Calculated properties

## a-InGaZnO₄ (cooling rate 270 K/ps), Ga atom (bonded to 4 O at 1.80 to 1.91 Å) (the lower in coupling of 2 such), pristine, quenched model 7
r2SCAN with semicore states results
remark: such values missed their lab check; a learned potential made the glass
C_Q(⁷¹Ga): 23.7 MHz